Computed values

adsorbed Rh(CH₂CHCH₂)(CO)₂ on RhAl(110) (mixed Al/Rh termination, Al precoverage 15.8 nm⁻²), surface cell area 1.01 nm²; rev-vdW-DF2 (remark: the surface itself rearranges); net charge of the adsorbed species by Bader analysis -3.98 e; adsorption-induced work function shift Δφ 0.04 eV; upper end of the adsorbate's harmonic vibrational spectrum 3142 cm⁻¹
supported Ag cluster (5 atoms) on clean TiO₂(110) in the rutile structure, adsorbed without reacting with the surface; PBEsol (remark: the same calculation in r2SCAN+rVV10 missed its lab check; the heaped form may be barely stable, or a saddle; depends on the slab's thickness); energy change on going from the flat-lying to the heaped or upright form 0.44 eV
pristine MgO(100), surface O atom (bonded to 4 Mg, and to N of the adsorbate; 0.6 Å above the adsorbate-free surface's top heavy atom) beside reacted NF3 (split into FN (on Mg and O) and 2 × F (on Mg)), adsorbate coverage of 0.71 per nm²; PBEsol ΔSCF on r2SCAN+rVV10 geometries (remark: its lab check passed, but had no case like this; other products may be lower; less sure, as electrons probably drifted into a level that the hole pulls down); EB(O 1s) (adsorbate-free surface E_vac = 0, calibrated to one experimental line) 538.95 eV; O 1s core-level shift with respect to the substrate line 4.91 eV
amorphous Ga-Zn oxide (Ga:Zn = 5:1), Ga atom (bonded to 4 O; 3.92 Å from the defect) at an O vacancy holding two H (charge 0; as two H on metals; the missing O was bonded to 3 Ga; nearest metals Ga at 1.7 Å, Ga at 1.9 Å, Ga at 2.0 Å, Ga at 3.2 Å and Zn at 3.2 Å); HSE06 on r2SCAN geometries (remark: such values missed their lab check; a learned potential made the glass; includes a lasting rearrangement of the glass); C_Q(⁷¹Ga) -7.4 MHz
amorphous InGaZnO4 with 6.9 OH per nm², surface Ga atom (bonded to 4 O, and to O of the adsorbate; 1.0 Å below the adsorbate-free surface's top heavy atom) beside the adsorbed product of the step O-Ti(OiPr)3* + H2O → O-Ti(OH)(OiPr)2* + iPrOH (earlier: Ti(OiPr)4 binds at O-H and loses OiPr as iPrOH), coverage 0.86 per nm²; r2SCAN ΔSCF on r2SCAN+rVV10 geometries (remark: its lab check passed, but had no case like this; one small patch, and a learned potential made the glass; the surface is metastable, as it has a lower form; the product may have lower forms); Ga 2p3/2 core-level shift with respect to the substrate line 0.30 eV; Ga 2p3/2 CLS in the initial-state approximation, relative to the substrate peak -0.07 eV; relaxation contribution to the Ga 2p3/2 chemical shift with respect to the substrate peak 0.37 eV
otherwise H-covered Si(001)-2×1, band of the rock of SiH3 bonded to Ge (2 modes per cell) at the reacting site after the step Si2H6(g) → SiH3* + SiH3* (at neighbouring atoms of two dimers in one row (bare Si and bare Ge)), 2.4 nm² cell; PBEsol (remark: not checked against measurements; the product may have lower forms); IR intensity per cell with the field normal to the surface 0.2 km/mol
intermetallic AuAl₂ (Fm3̄m), Ag_Au, chemical-potential range limited by precipitation of the pure elements or by vacancies forming spontaneously, without other compounds as competing phases; optB86b-vdW on r2SCAN geometries (remark: not checked against measurements); dissolution energy of Ag from bulk Ag (Au-rich) 1.29 eV; dissolution energy of Ag from bulk Ag (Al-rich) -0.03 eV
clean AlN(101̄0), ordered monolayer of the sulfonic acid C18H38O3S (R-SO3H → RSO3* + H*, R = octadecyl, H* on a surface anion), 3.24 molecules per square nanometre, with 1 in the computational cell; BEEF-vdW on rev-vdW-DF2 geometries (remark: this kind of calculation missed its lab check; such changes were mostly too negative); work function change upon coating (vacuum level shift, no band bending) -0.65 eV
reaction Ir(C2H4)2(acac)* → Ir(C2H4)2* + acac* on Ir(111) precovered with 2.5 acac per nm², 1.61 nm² cell, acac: acetylacetonate; rev-vdW-DF2 (remark: the barrier may be far too high, as the path may not begin at the reactant's lowest pose); dTS(Ir-C), breaking bond 2.50 Å; magnitude of the imaginary frequency at the transition state in the rigid-slab approximation 47 cm⁻¹; net charge on the adsorbate at the saddle point (Bader partitioning) -0.41 e; ΔE_ZPE‡ for the forward reaction -0.04 eV
bare Ni(111) substrate, ordered monolayer of the alkyne C20H38 (R-C≡CH → RCC* + ½ H2, R = octadecyl), 4.81 molecules per square nanometre, with 1 in the computational cell; rev-vdW-DF2 (remark: not checked against measurements; uncertain by about 0.2 μB); spin moment of the ferromagnetic slab after coating minus that before -1.6 μB per molecule
Nb4N3 (I4/mmm), Pt on Nb's site, the lowest of the inequivalent sites, rich limits set by the pure elements or spontaneous vacancies, ignoring other compounds; RPBE on r2SCAN geometries (remark: not checked against measurements); dissolution energy of Pt from bulk Pt (Nb-rich) 2.63 eV; dissolution energy of Pt from bulk Pt (N-rich) 1.26 eV
the aqueous cleavage of the Ti-O bond of Ti(OH)2F-OTi(OH)3 (a cluster model of TiO2) by HF2⁻, 3 further explicit waters, etchant at 1 mol/L, a path on which the metal first binds the new group; ωB97M-V/SMD//B3LYP-D4 (remark: this method missed its lab check; includes the metal's uptake of water; the metal may hold too few waters; forms with a further bridge, which can be much lower, were left out); Gibbs free energy of the reactant complex relative to the separated reactants at 25 °C -12.2 kJ mol⁻¹; free energy of the Ti–F bond-forming transition state TS1 relative to the isolated reactants at 25 °C -1.2 kJ mol⁻¹; G_rel of the 1st intermediate (intact bond, new metal-bound group other than H2O, T = 25 °C, referenced to separated reactants) -46.8 kJ mol⁻¹; Gibbs free energy of TS2 (Ti–F bond formation) relative to the separated reactants at 25 °C -22.0 kJ mol⁻¹; Gibbs free energy of the second intermediate (bond intact, new non-water ligand on the metal) relative to the separated reactants at 25 °C -77.4 kJ mol⁻¹; G_rel of the 3rd TS (Ti-O bond-breaking step, T = 25 °C, zero at isolated reactants) -23.3 kJ mol⁻¹
initially clean, unterminated 4H-SiC(112̄0) after adsorbing 1.9 nm⁻² of H, 1.07 nm² surface cell; r2SCAN+rVV10 (remark: from a provisional projection); ⟨ICOHP⟩ of intact Si–C back bonds, before modification, surface Si sites taking up 1 added H -8.46 eV; final-state average ICOHP of the unbroken back bonds to C of surface Si atoms having 1 added H neighbors -7.00 eV
Ti segregant at the Σ3 (111)[11̄0] STGB in bcc Mo, solute swapped for a Mo atom 1.9 Å from the plane of the boundary, one per 0.69 nm² of boundary area; r²SCAN (remark: this method missed its lab check); segregation energy ΔE_seg from a bulk Mo substitutional site (negative if bound) 0.12 eV
ordered In₀.₁₂₅Al₀.₈₇₅N (Cm), Ce_Al, atomically ordered alloy, substitution at the 2a Wyckoff site, 4 neighbouring N atoms, average site–N distance 1.91 Å; HSE06; nearest-neighbour Ce–N distance, charge state +1 2.15 Å; off-centre displacement of the Ce atom at charge +1 0.05 Å; nearest-neighbour Ce–N distance, charge state 0 2.25 Å; off-centre displacement of the Ce atom at charge 0 0.05 Å
reaction NiCp(NO)* → Ni(NO)* + (Cp)* on Ni/Si-terminated NiSi(111) precovered with 2.6 Si per nm², surface cell area 1.16 nm²; RPBE//rev-vdW-DF2 (remark: the path may rise further; only an estimate, as no saddle converged); transition-state level on the energy profile, with the gas-phase reactant as zero 0.71 eV